Calculated properties

DFT-PBEsol run on TlCuAgInCl6 (space group R3) finished: elastic Debye temperature θ_D = 127.9 K